According to HSE, Ni_Ti in rutile (TiO2) (charge +1, spin 1/2, about C1 symmetry, nucleus: O with 3 Ti at 1.89 to 2.05 Å, 2.78 Å from the atom with the most spin, mean of 2 alike) (remark: this charge is never the stable one; the ground state is unsure) has a ¹⁷O principal hyperfine coupling constant (smallest in magnitude) of -0.45 MHz, a principal component of A(¹⁷O) with the second-largest magnitude of -0.67 MHz, an oxygen-17 hyperfine interaction tensor eigenvalue farthest from zero of -12.4 MHz and a core-polarization contribution to the ¹⁷O isotropic hyperfine coupling constant of 3.16 MHz. According to HSE, the La_Zr–C_O complex in m-ZrO2 (charge 0, spin 1/2, on the O site with 4 Zr at a mean 2.21 Å, about C1 symmetry, nucleus: O with 1 C at 1.39 Å and 3 Zr at 2.23 to 2.45 Å, 1.39 Å from the atom with the most spin) has a ¹⁷O principal hyperfine coupling constant (smallest in magnitude) of 9.63 MHz, a principal component of A(¹⁷O) with the second-largest magnitude of 11.4 MHz, an oxygen-17 hyperfine interaction tensor eigenvalue farthest from zero of -90.5 MHz and a core-polarization contribution to the ¹⁷O isotropic hyperfine coupling constant of 28.2 MHz. According to HSE, Co_Hf in zircon-type HfSiO4 (charge -3, spin 1, about C2v symmetry, nucleus: O with 1 Si at 1.60 Å, 1 Hf at 2.10 Å and 1 Co at 2.15 Å, 2.15 Å from the atom with the most spin, mean of 2 alike) has a ¹⁷O principal hyperfine coupling constant (smallest in magnitude) of -14.2 MHz, a principal component of A(¹⁷O) with the second-largest magnitude of -14.4 MHz, an oxygen-17 hyperfine interaction tensor eigenvalue farthest from zero of -18.7 MHz and a core-polarization contribution to the ¹⁷O isotropic hyperfine coupling constant of 0.20 MHz. According to HSE, Ca on Hf's site next to a vacancy of O in monoclinic HfO2 in P21/c (charge -1, spin 1/2, on the O site with 3 Hf at a mean 2.08 Å, about C1 symmetry, nucleus: O with 3 Hf at 2.09 to 2.22 Å and 1 Ca at 2.33 Å, 4.52 Å from the atom with the most spin) has a ¹⁷O principal hyperfine coupling constant (smallest in magnitude) of -3.90 MHz, a principal component of A(¹⁷O) with the second-largest magnitude of -4.07 MHz, an oxygen-17 hyperfine interaction tensor eigenvalue farthest from zero of -12.8 MHz and a core-polarization contribution to the ¹⁷O isotropic hyperfine coupling constant of 1.88 MHz. According to HSE, Mg on Al's site next to interstitial Cu in alpha-Al2O3 in R-3c (charge -1, spin 1/2, about C3 symmetry, nucleus: O with 3 Al at 1.79 to 1.88 Å and 1 Cu at 2.14 Å, 2.38 Å from the atom with the most spin, mean of 3 alike) (remark: this charge is never the stable one) has a ¹⁷O principal hyperfine coupling constant (smallest in magnitude) of -158 MHz, a principal component of A(¹⁷O) with the second-largest magnitude of -158 MHz, an oxygen-17 hyperfine interaction tensor eigenvalue farthest from zero of -204 MHz and a core-polarization contribution to the ¹⁷O isotropic hyperfine coupling constant of 9.86 MHz. According to HSE, Bi_Si in α-quartz SiO2 in P3221 (charge 0, spin 1/2, about C1 symmetry, nucleus: O with 2 Si at 1.59 to 1.60 Å, 2.54 Å from the atom with the most spin) has a ¹⁷O principal hyperfine coupling constant (smallest in magnitude) of -6.43 MHz, a principal component of A(¹⁷O) with the second-largest magnitude of -6.56 MHz, an oxygen-17 hyperfine interaction tensor eigenvalue farthest from zero of -13.6 MHz and a core-polarization contribution to the ¹⁷O isotropic hyperfine coupling constant of 1.69 MHz. According to HSE, As_Ge in rutile GeO2 in P42/mnm (charge 0, spin 1/2, about D2h symmetry, nucleus: O with 2 Ge at 1.87 to 1.91 Å and 1 As at 1.93 Å, 1.93 Å from the atom with the most spin, mean of 4 alike) (remark: this charge is never the stable one) has a ¹⁷O principal hyperfine coupling constant (smallest in magnitude) of -92.8 MHz, a principal component of A(¹⁷O) with the second-largest magnitude of -93.1 MHz, an oxygen-17 hyperfine interaction tensor eigenvalue farthest from zero of -140 MHz and a core-polarization contribution to the ¹⁷O isotropic hyperfine coupling constant of 11.4 MHz. At the HSE level, the V_Zn–Ag_Zn complex in wurtzite ZnO in P63mc (charge 0, spin 1/2, about Cs symmetry, nucleus: O with 4 Zn at 1.97 to 1.98 Å, 2.98 Å from the atom with the most spin, mean of 2 alike) shows a ¹⁷O principal hyperfine coupling constant (smallest in magnitude) of 1.35 MHz, a principal component of A(¹⁷O) with the second-largest magnitude of 1.44 MHz, an oxygen-17 hyperfine interaction tensor eigenvalue farthest from zero of -14.8 MHz and a core-polarization contribution to the ¹⁷O isotropic hyperfine coupling constant of 4.42 MHz.